Ti(CH2)(CH3)* dissociation into Ti(CH3)* + CH2* on the silicon-terminated (210) surface of TiSi (b < c < a setting) was studied in rev-vdW-DF2, where its breaking Ti-C bond distance at the TS equals 3.21 Å, its absolute value of the transition-state imaginary frequency, frozen slab equals 140 cm^-1, its Q_ads^TS (Bader, net) equals -0.78 e and its ZPE correction to the forward barrier equals -0.02 eV.
the surface reaction Ti(cyclo[CCHCHCHCH])Cl3(ads) → TiCl3(ads) + cyclo[CCHCHCHCH](ads) on TiN(100) with N/Ti termination was studied in rev-vdW-DF2 (remark: close to its periodic image, so may depend on the cell's size), where its breaking Ti-C bond distance at the TS equals 3.76 Å, its absolute value of the transition-state imaginary frequency, frozen slab equals 17 cm^-1, its Q_ads^TS (Bader, net) equals -0.59 e and its ZPE correction to the forward barrier equals 0.01 eV.
Within rev-vdW-DF2, the reaction of adsorbed Ti(CH3)I3 with adsorbed H to form adsorbed TiI3 and adsorbed CH4 on the Al-terminated (110) facet of Al3Ti (remark: a lower path, on which other bonds change too, may exist) is found to have a breaking Ti-C bond distance at the TS of 2.33 Å, a C-H separation at the saddle point for the nascent bond of 1.56 Å, an absolute value of the transition-state imaginary frequency, frozen slab of 931 cm^-1, a Q_ads^TS (Bader, net) of -1.45 e and a ZPE correction to the forward barrier of -0.02 eV.
Within rev-vdW-DF2, the reaction Ti(Cp)* → Ti* + (Cp)* on Si/Ti-terminated C54-TiSi2(131) (axes a < b < c) (remark: a much lower path may exist) is found to have a breaking Ti-C bond distance at the TS of 2.79 Å, an absolute value of the transition-state imaginary frequency, frozen slab of 97 cm^-1, a Q_ads^TS (Bader, net) of 0.46 e and a ZPE correction to the forward barrier of -0.05 eV.